Calculated properties

YSc2N3 in P-3m1 by GGA-PBE -> calculated energy band gap 0.00 eV
CoO2, free-standing 2D crystal, bilayer, parallel stacking, O over Co by r2SCAN+D3(BJ) -> calculated energy band gap 0.00 eV